{"formula": "reaction Rh(CH2CHCHCH2)(Cp)* + O* → Rh(CH2CHCHCH2)* + cyclo[CH(O)CHCHCHCH]* on Rh(211) precovered with 7.9 O per nm²", "case": "1.78 nm² cell", "xc": "harmonic transition-state theory on r²SCAN+rVV10//rev-vdW-DF2", "remark": "the same calculation in rev-vdW-DF2 missed its lab check on clean surfaces' barriers; the layer rearranges into a higher form than its reference, and a lower one may exist; the surface itself rearranges; only an estimate, as no saddle converged; the slab's lower magnetic state isn't used; may be too fast, as any rise to the separated fragments isn't counted", "log10 of the forward rate constant in s⁻¹ (200 °C, per site at unit coverages)": -30.4, "log10 of the forward rate constant in s⁻¹ (300 °C, per site at unit coverages)": -22.9, "log10 of the forward rate constant in s⁻¹ (400 °C, per site at unit coverages)": -17.6}
{"formula": "the reaction CH3CH2OH* → CH3CH2O* + H* on Ru(0001) precovered with 2.0 CH2CHCHCH2 per nm²", "case": "1.02 nm² cell", "xc": "harmonic transition-state theory on rev-vdW-DF2", "remark": "this method missed its lab check on clean surfaces' barriers", "log10 of the forward rate constant in s⁻¹ (200 °C)": 9.3, "log10 of the forward rate constant in s⁻¹ (300 °C)": 9.9, "log10 of the forward rate constant in s⁻¹ (400 °C)": 10.4, "log10 of the backward rate constant in s⁻¹ (300 °C, per site at unit coverages)": 3.3}